Computed values

[rev-vdW-DF2] CH2C(O)CHCC adsorbed on the (100) facet of NiAl with Al as the terminating layer (remark: this method missed its lab check): formation energy (against CH4(g), H2O(g) and H2(g)) = 4.13 eV
[r2SCAN+rVV10//rev-vdW-DF2] SiH3SiHSiH3 adsorbed on Ni/Si-terminated NiSi(111) precovered with 6.9 Cl per nm², 1.16 nm² cell (remark: the same calculation in rev-vdW-DF2 missed its lab check on clean surfaces): formation energy (against SiH4(g) and H2(g)) = -0.56 eV, change in adsorption energy from the clean surface (positive if weaker) = 0.67 eV
[RPBE//rev-vdW-DF2] Ir(CH2CHCHCH2)Cp adsorbed on Ir(211) precovered with 1.6 (Cp) per nm², 1.82 nm² cell (remark: the same calculation in rev-vdW-DF2 missed its lab check on clean surfaces): formation energy (against Ir(CH2CHCHCH2)Cp(g)) = -1.47 eV, change in adsorption energy from the clean surface (positive if weaker) = 0.37 eV
[HSE] a-La2O3/a-SiO2 interface with a nearby oxygen vacancy, 3.3 Å into the amorphous SiO2 from interface 1, at a site bonded to 2 Si, Fermi level at the VBM of amorphous La2O3, against O2 molecules (remark: one site in one model; not checked against measurements): formation energy (charge +2) = 4.60 eV, formation energy (charge +1) = 5.73 eV, formation energy (charge 0) = 6.00 eV, formation energy (charge -1) = 10.25 eV